Computed values

reaction Co(cyclo[CCHCHCHCH])(CO)2* → Co(CO)2* + cyclo[CCHCHCHCH]* on Co/Si-terminated CoSi(100); harmonic transition-state theory on optB88-vdW//rev-vdW-DF2 (remark: the same calculation in rev-vdW-DF2 missed its lab check on barriers; the barrier may be far too high, as the path may not begin at the reactant's lowest pose; only an estimate, as no saddle converged); log10 of the forward rate constant in s⁻¹ (200 °C): 5.8; log10 of the forward rate constant in s⁻¹ (300 °C): 7.3; log10 of the forward rate constant in s⁻¹ (400 °C): 8.3; log10 of the backward rate constant in s⁻¹ (300 °C, per site at unit coverages): 8.0